## C26H36N4O6 (#2)
r²SCAN+rVV10 results
number of 2p electrons per carbon atom in filled states: 2.8
C 2p-band center vs. VBM (occupied states): -4.31 eV
number of 1s electrons per hydrogen atom in filled states: 0.7
H 1s-band center vs. VBM (occupied states): -4.68 eV
number of 2p electrons per oxygen atom in filled states: 4.7
O 2p-band center vs. VBM (occupied states): -2.83 eV

## Rb3ClF2 (#71)
r²SCAN+rVV10 results
formation energy from the elements: -2.67 eV/atom

## Sn6PdSr2 (#164)
DFT-r2SCAN results
bulk resistivity times mean free path along the axis where the product is largest: 28.1 ×10⁻¹⁶ Ω m²

## CoCu2Ac3O9 (#164)
r²SCAN+U results
shortest Co–O bond length: 1.93 Å
shortest Cu–O bond length: 1.96 Å
shortest Ac–O bond length: 2.77 Å

## CuNi2Se4 (Fd-3m)
DFT-r2SCAN results
average Bader charge of Cu: 0.45 e
average Bader charge of Ni: 0.57 e
average Bader charge of Se: -0.40 e

## CuSr2H6 (#139)
DFT-r2SCAN results
imaginary dielectric function ε2 (interband only) at 0.5 eV: 7.2
imaginary dielectric function ε2 (interband only) at 0.75 eV: 3.3
imaginary dielectric function ε2 (interband only) at 1 eV: 3.5
imaginary dielectric function ε2 (interband only) at 1.25 eV: 1.4
imaginary dielectric function ε2 (interband only) at 1.5 eV: 0.55
imaginary dielectric function ε2 (interband only) at 2 eV: 0.37

## SrLi3P2 (#12)
DFT-HSE06 results
calculated Eg: 0.88 eV

## Zn4Cu3MgLa2 (#115)
DFT-r2SCAN results
real relative permittivity (n² − k²) at 633 nm: -7.2
absorptive part ε2 of the complex permittivity for 633 nm light: 12

## CrTlBrCl2 (#123)
r²SCAN+U+rVV10 results
perceptual lightness L*: 32
CIE a*: -4
CIE b*: -12
metric chroma C*ab: 12

## Bi6YLa5 (#12)
r²SCAN+rVV10 results
plasma energy: 1.22 eV
rms electron group velocity at EF: 4.75 ×10⁵ m/s
ρ0 × λ: 161 ×10⁻¹⁶ Ω m²
min. plasma freq.: 1.21 eV
maximum plasma energy ħω_p: 1.22 eV
ρλ along the most favorable axis: 160 ×10⁻¹⁶ Ω m²

## Pt5B2 (#15)
DFT-r2SCAN results
real relative permittivity (n² − k²) at 633 nm: -4.6
absorptive part ε2 of the complex permittivity for 633 nm light: 19

## TlAlP2S7 (C2)
DFT-r2SCAN results
me*: 0.83 m_0